GaSe, sheet
functional: HSE06
E$_{vac}$ − E$_{CBM}$: 3.39 eV

platinum disulfide (PtS$_2$), free-standing 2D crystal, 180°-twisted bilayer, S-on-S stacking
functional: PBE+D3(BJ)
E$_{vac}$ − E$_{CBM}$: 4.65 eV

BiSbSeTe$_2$, free-standing 2D crystal
functional: r2SCAN+rVV10
remark: doubtful
E$_{vac}$ − E$_{CBM}$: 4.27 eV

molybdenum diselenide (MoSe$_2$), free-standing 2D crystal, double layer, interlayer rotation 180°, Se at the Mo top site
functional: LDA
E$_{vac}$ − E$_{CBM}$: 4.23 eV

zirconium disulfide (ZrS$_2$), free-standing 2D crystal, bilayer, parallel stacking, S over Zr
functional: LDA
E$_{vac}$ − E$_{CBM}$: 5.76 eV

Tl2O, sheet, two layers, parallel, Tl over Tl
functional: PBEsol
E$_{vac}$ − E$_{CBM}$: 4.29 eV

GaS, sheet, two layers, turned 180°, S over Ga
functional: PBE+D3(BJ)
E$_{vac}$ − E$_{CBM}$: 3.84 eV

tin diselenide (SnSe$_2$), free-standing 2D crystal, bilayer, parallel stacking, Se over Sn
functional: HSE06@PBE
E$_{vac}$ − E$_{CBM}$: 5.23 eV

ScGe$_2$SbS$_5$, free-standing 2D crystal
functional: LDA
remark: doubtful
E$_{vac}$ − E$_{CBM}$: 5.61 eV

molybdenum ditelluride (MoTe$_2$), free-standing 2D crystal, two monolayers in the same orientation, tellurium above tellurium
functional: PBE
E$_{vac}$ − E$_{CBM}$: 3.75 eV

zirconium nitride bromide (ZrNBr), free-standing 2D crystal
functional: LDA
E$_{vac}$ − E$_{CBM}$: 4.92 eV

tungsten disulfide (WS$_2$), free-standing 2D crystal, bilayer, parallel stacking, S over W
functional: HSE06@PBE
remark: doubtful
E$_{vac}$ − E$_{CBM}$: 3.58 eV

SnZnTe$_2$, free-standing 2D crystal, 2L, θ = 180°, Te-over-hollow registry
functional: HSEsol
remark: doubtful
E$_{vac}$ − E$_{CBM}$: 5.41 eV

BiInSeTe$_2$, free-standing 2D crystal, double layer, interlayer rotation 180°, Te at the In top site
functional: PBEsol+D3
remark: doubtful
E$_{vac}$ − E$_{CBM}$: 5.24 eV

Bi$_2$SSe$_2$, free-standing 2D crystal, double layer, interlayer rotation 180°, Se at the Bi top site
functional: r2SCAN+rVV10
E$_{vac}$ − E$_{CBM}$: 5.05 eV

Si3H, sheet
functional: PBE0@PBE
E$_{vac}$ − E$_{CBM}$: 3.13 eV